triclinic C₃₀H₁₆N₉ in P-1, under 2 GPa by r2SCAN+D3(BJ) → net magnetic moment μ 0.02 μB/atom
rhombohedral Y-Co-Cu compound Y₃Co₇Cu₂ in R-3m by r2SCAN → V/N 14.8 A^3/atom
monoclinic Ag₂CrGaO₄ (silver chromium gallium oxide) in C2/m by HSE06 → max. atomic spin moment ms 2.855 Bohr magnetons
tetragonal ordered NaIn₀.₅Ga₀.₅Te₂ in I-42m by SCAN+rVV10 → theoretical lowest direct band-gap energy E_dir 0.857 eV